First-principles data

Calculations on a hydrogen–vacancy defect pair (H_{i}–V_{Ga}) in zinc-blende gallium phosphide (space group F-43m) (charge 0, spin 1, about C3v symmetry, nucleus: Ga with 4 P at 2.34 to 2.37 Å, 2.34 Å from the atom with the most spin, mean of 3 alike) with DFT-HSE06 (remark: the isotropic part lacks core polarization) yield a ⁶⁹Ga isotropic hyperfine coupling of -24.8 MHz and an axial hyperfine coupling constant b of ⁶⁹Ga (with A∥ = a + 2b) of -0.67 MHz. With PBEsol on HSE06 geometries, we obtain for niobium replacing gallium in monoclinic gallium oxide (charge +1, spin 1/2, on the Ga site with 6 O at a mean 2.00 Å, about Cs symmetry, nucleus: Ga with 4 O at 1.82 to 1.88 Å, 3.49 Å from the atom with the most spin, mean of 2 alike) (remark: rough, as it's sensitive to the k-mesh; the isotropic part lacks core polarization) a ⁶⁹Ga isotropic hyperfine coupling of 5.80 MHz and an axial hyperfine coupling constant b of ⁶⁹Ga (with A∥ = a + 2b) of 0.59 MHz.